DFT results

Compound	Space group	Case	Functional	Remark	Result
rutile SnO2	P42/mnm	interstitial Ca, in the lowest form on its migration path	HSE	not checked against measurements	minimum principal component of the elastic dipole tensor, charge state +2, Fermi level at the valence band maximum (positive for expansion) 10.6 eV; middle eigenvalue of the elastic dipole tensor, charge state +2, E$_{F}$ at the valence band maximum (positive for lattice expansion) 20.0 eV; largest elastic dipole eigenvalue at charge +2, Fermi energy at the valence-band maximum (positive if the lattice expands) 27.5 eV
pristine (111) facet of Al	-	ordered monolayer of the sulfonic acid C6H6O3S (R-SO3H → RSO3* + ½ H2, R = phenyl), 2-molecule cell, 4.15 molecules/nm²	rev-vdW-DF2	this kind of calculation missed its lab check; such tilts were far too large	average tilt of the tails away from the perpendicular to the surface 22.5 deg
zinc-blende GaAs	F-43m	Sn on Ga's site next to a vacancy of Ga, net spin 1 μB at charge -1 and 0 μB at charge -2	r²SCAN	depends on the cell's size; such energies were too low in their lab check	vertical optical emission energy, conduction band to defect, charge -1 before capture 0.47 eV; vertical photoionization energy for electron emission from charge state -2 0.66 eV; vertical luminescence energy for valence-band hole capture, initial defect charge -2 0.30 eV; vertical absorption energy for exciting a valence band electron to the defect at charge -1 0.49 eV
the reactant complex of the gas-phase abstraction SiH(N(CH3)2)3 + Br → SiH(N(CH2)(CH3))(N(CH3)2)2 + HBr	-	doublet	PW6B95-D3(BJ)//ωB97X-D3(BJ)	not checked against measurements	H$_{rel}$ (298 K, separated reactants as zero) -64.4 kJ/mol
anatase (titanium(IV) oxide)	-	N substituting for O paired with N substituting for O, charge +1, spin 1/2, about Cs symmetry, nucleus: Ti with 4 O at 1.88 to 1.93 Å and 2 N at 1.93 to 2.09 Å, 2.09 Å from the atom with the most spin	DD-PBE0 on HSE06 geometries	hardly checked against measurements for such a metal; this charge is never the stable one; much of the isotropic part may be the PAW potential's error; the orbital term is left out, and may be large	⁴⁷Ti Fermi contact term a$_{iso}$ 3.97 MHz
amorphous phase of In-Ga-Zn-O with 1:2:1 cation stoichiometry	-	O atom (bonded to 2 Ga and 1 Zn; 3.24 Å from the defect) at interstitial H (charge -1; as H on metal; nearest metals Zn at 1.6 Å, Ga at 1.9 Å, Ga at 3.0 Å, Ga at 3.1 Å and Ga at 3.2 Å)	LAK on r2SCAN geometries	such values missed their lab check; a learned potential made the glass; usually not the lowest form at this charge	oxygen-17 quadrupolar coupling C_Q 4.77 MHz
reaction Pt(CH2)(CH3)(cod)* → Pt(CH3)(cod)* + CH2* on Pt(111)	-	cod: 1,5-cyclooctadiene	rev-vdW-DF2	-	platinum-carbon distance in the activated complex (bond being broken) 2.51 Å; magnitude of the imaginary vibrational wavenumber at the saddle point, slab kept rigid 247 1/cm; transition-state net Bader charge of the adsorbate 0.36 e; ZPE(TS) − ZPE(reactant state) -0.01 eV
intermediate in the gas-phase formation of NbH$_{2}$F$_{3}$ and BH$_{2}$F from NbHF$_{4}$ and BH$_{3}$ via ligand exchange	-	total spin 0, having both the existing and the new bonds	ωB97X-D3(BJ)	-	distance between the Nb and F atoms whose bond is broken in the reaction 2.12 Å; Mayer bond order of the reaction's scissile Nb–F bond 0.35; distance between the B and H atoms whose bond is broken in the reaction 1.34 Å; Mayer bond order of the reaction's scissile B–H bond 0.47; niobium–hydrogen distance for the bond that the reaction forms 1.88 Å; Mayer bond order for the niobium–hydrogen bond established in the course of the reaction 0.50
Ti–O bond cleavage in Ti(OH)$_{3}$-OTi(OH)$_{3}$ (a cluster model of TiO$_{2}$) by HF$_{2}$⁻ in aqueous solution	-	1 more explicit water molecule(s), etchant 1 M, mechanism in which the metal first takes up the new group	ωB97M-V/SMD//B3LYP-D4	this method missed its lab check; the metal has fewer neighbors than in many solids, so may react far more easily than its film; the metal may hold too few waters; with so few waters the barrier may be far off; ωB97M-V's barriers on metals are below measured ones; forms with a further bridge, which can be much lower, were left out	activation free energy at 25 °C (largest rise from the reactants or any earlier minimum) 44.3 kJ/mol; log10(k$_{Eyring}$/s⁻¹) per bond at 25 °C with 1 mol/L etchant 5.0
F-adsorbed Si(100) (θ = 13.5 F/nm², clean starting surface: p(2×2), buckled dimers)	-	removal of one surface atom as SiF2(g), 1.18 nm² supercell	RPBE//r2SCAN+rVV10	not checked against measurements; a rebuilt layer, which a real surface needn't reach; an upper bound	removal energy of the most easily removed site found, with surface species providing any ligands 1.53 eV
Zn replacing Si near the interface of an amorphous SiO$_{2}$ layer on amorphous InGaZnO$_{4}$	-	2.3 Å into the amorphous SiO2 from interface 1, at a site bonded to 4 O, Fermi level at the VBM of amorphous InGaZnO4, against hcp Zn and Si	HSE	one site in one model; includes a wider rearrangement of the stack; not converged with the cell's size; a hybrid's energy for a metal is a doubtful reference; not checked against measurements	ΔE$_{f}$, charge state +2 5.68 eV; ΔE$_{f}$, charge state +1 6.58 eV; ΔE$_{f}$, charge state 0 7.97 eV
GaN (0001) bearing three Cl atoms for each four Ga atoms of the top layer	-	one impact of a neutral 25 eV Ar atom, perpendicular incidence, target point 0.1 Å from the highest Ga, line 1.78 Å from Cl lying 1.8 Å above the top and 1.85 Å from Cl lying 1.8 Å above the top, substrate at 0 K	r2SCAN molecular dynamics	not checked against measurements; one trajectory, not a mean	broken-bond count in the slab among the atoms that remain, after relaxation 8; post-relaxation number of new bonds between the remaining slab atoms 6
hydroxyl-terminated wurtzite ZnO(0001) with bridging OH at a surface density of 5.6 nm⁻²	-	surface Zn atom (bonded to 3 O, and to O of the adsorbate; 1.4 Å below the adsorbate-free surface's top heavy atom) beside the adsorbed product of the step O-GaMe2* + H2O → O-GaMe(OH)* + CH4 (earlier: GaMe3 binds at O-H and loses Me as CH4), adsorbed at a surface density of 0.92 × 10¹⁴ per cm²	PBEsol ΔSCF on r2SCAN+rVV10 geometries	its lab check passed, but had no case like this; the slab has an unscreened polarization field; the slab's own field lowers the top's lines by roughly 0.2 eV against the substrate's; its calibration, in a metal, may not carry over; the product may have lower forms	binding energy E$_{b}$ of the zinc 2p3/2 level with respect to the vacuum level of the surface without adsorbates (calibrated to one measured line) 1024.01 eV
Ge(100)-(2×1) with the dangling bond of every dimer atom saturated by one H	-	Cl atom (in Cl2MoO2; bonded to Mo; one of 2 alike) of reacted MoO2Cl2 (inserted into a surface Ge-Ge bond), adsorbed at a surface density of 0.78 × 10¹⁴ per cm²	HSE06 ΔSCF on r2SCAN+rVV10 geometries	its lab check passed, but had no case like this; other products may be lower; less sure, as electrons probably drifted into a level that the hole pulls down	binding energy E$_{b}$ of the chlorine 2p3/2 level with respect to the vacuum level of the surface without adsorbates (calibrated to one measured line) 202.84 eV
first transition state, in water, for H$_{2}$O$_{2}$ cleaving the Sc-O bond of Sc(OH)$_{2}$(H$_{2}$O)-OSc(OH)$_{2}$(H$_{2}$O) (cluster representation of Sc$_{2}$O$_{3}$) without breaking its own O-O bond	-	3 further explicit waters, etchant at 1 mol/L, a path on which the metal first binds the new group; at this point: Sc-O forms	B3LYP-D4/C-PCM	-	Sc-O bond distance (bond to the leaving group) 2.115 Å; modulus of the imaginary frequency ω$_{i}$ 93 1/cm; interatomic distance r(Sc-O) for the developing bond 2.766 Å; entering group–reaction centre–leaving group angle 74 deg
α-cristobalite SiO$_{2}$(101) with a single-silanol surface concentration of 4.9 × 10¹⁴ cm⁻²	-	reaction In-O-H* + TiCl4 → In-O-TiCl3* + HCl (next cycle's ligand exchange; following O-H* + InMe3 → O-InMe2* + CH4 and then O-InMe2* + H2O → O-InMe(OH)* + CH4 and then O-InMe(OH)* + H2O → O-In(OH)2* + CH4; the grafted In is bonded to one O and one OH of the surface), cell area 1.63 nm²	rev-vdW-DF2//r2SCAN+rVV10	r2SCAN+rVV10 missed its lab check on barriers; a lower path may exist; other bonds change too; the starting surface has a lower form	intrinsic activation energy (adsorbed state to transition state) 0.96 eV; barrier height measured from the separated reactants -0.36 eV; backward activation energy from the adsorbed product complex 0.31 eV
CH3CCH2 adsorbed on Al/Cu-terminated θ-CuAl2(101)	-	-	rev-vdW-DF2	-	net QTAIM charge on the adsorbate -0.76 e; work function change upon adsorption at one adsorbate per 1.41 nm² -0.26 eV; maximum harmonic vibrational wavenumber of the adsorbate 3055 1/cm
amorphous phase of In-Ga-Zn-O with 2:1:3 cation stoichiometry	-	O atom (bonded to 3 In and 1 Zn; 2.90 Å from the defect) at interstitial H (charge -1; as a hydroxyl; nearest metals Zn at 2.4 Å, Ga at 2.4 Å, In at 2.6 Å, In at 2.8 Å and Zn at 3.0 Å)	LAK on r2SCAN geometries	such values missed their lab check; a learned potential made the glass; metals trap two of the electrons, and in HSE06 such forms are almost never as stable as charge +1	oxygen-17 quadrupolar coupling C_Q 2.55 MHz
atomic Cl adsorbed on Si-terminated CoSi2(111) precovered with 1.3 iPr-amd per nm²	-	1.49 nm² cell, iPr-amd: N,N'-diisopropylacetamidinate	RPBE//rev-vdW-DF2	the same calculation in rev-vdW-DF2 missed its lab check on clean surfaces; the clean surface's cell may differ in width	adsorption energy penalty vs. the clean surface (positive = weaker binding) -0.10 eV
bixbyite diindium trioxide	Ia$\bar{3}$	Hf substituting for In paired with the In vacancy, charge -1, spin 1/2, on the In site with 6 O at a mean 2.18 Å and the In site with 6 O at a mean 2.19 Å, about C1 symmetry, nucleus: In with 6 O at 2.12 to 2.22 Å, 2.16 Å from the atom with the most spin	DD-PBE0 on HSE06 geometries	this charge is never the stable one; the isotropic part lacks core polarization	¹¹⁵In isotropic hyperfine constant -119 MHz; anisotropic ¹¹⁵In hyperfine interaction constant b (A∥ = a + 2b) -2.05 MHz
CaMgSi$_{2}$O$_{6}$ in the amorphous state	-	reaction Ca-O + H2 → Ca-H + H-O of one molecule with one Ca-O bond, at one 2.33 Å bond picked as typical, with the attacked Ca bonded to 8 O, and the leaving O to 1 Si, 1 Mg and 2 Ca at angles of 84°, 91° and 140° to the bond, in the product	r2SCAN+rVV10	a learned potential made the glass; other bonds change too	Ca–O distance (attacked atom to leaving atom) 3.33 Å; r(Ca_attacked–H_mol) for the molecule's attacking atom 2.11 Å; interatomic distance between the reacting molecule's attacking H and the migrating H 1.12 Å; distance d(O–H) between the leaving and transferred atoms 1.05 Å
amorphous Ga-Zn-O with Ga:Zn = 2:1	-	O atom (bonded to 1 Ga and 3 Zn; to 2 Ga and 3 Zn without the defect; 2.32 Å from the defect) at an O vacancy holding two H (charge +2; as one H on metal and a hydroxyl; the missing O was bonded to 2 Ga and 2 Zn; nearest metals Ga at 1.9 Å, Zn at 1.9 Å, Ga at 2.4 Å, Zn at 2.5 Å and Zn at 3.3 Å)	LAK on r2SCAN geometries	such values missed their lab check; a learned potential made the glass	oxygen-17 quadrupolar coupling C_Q -3.23 MHz
gas-phase reaction BBr(OCH$_{3}$)$_{2}$ + CH$_{3}$OH → B(OCH$_{3}$)$_{3}$ + HBr	-	-	ωB97X-D3(BJ)	-	reacting B-Br bond length in reactant 1 1.94 Å; B–Br Mayer bond order in the first reactant (reacting bond) 1.21; Hirshfeld partial charge on the B atom of the first reactant 0.24 e; R_H–O (reacting bond in reactant 2) 0.96 Å; Mayer bond order of the second reactant's reacting hydrogen–oxygen bond 0.98
gaseous La(NEtMe)2(OH)	-	name: bis(ethylmethylamido)(hydroxo)lanthanum	r2SCAN-D4//ωB97X-D3(BJ)	not checked against measurements	ionization energy without geometry relaxation 6.51 eV; adiabatic ionisation potential (AIP) 6.22 eV; EA_vert 0.33 eV; adiabatic electron affinity (AEA) 0.44 eV; anion vertical electron detachment energy (VEDE) 0.58 eV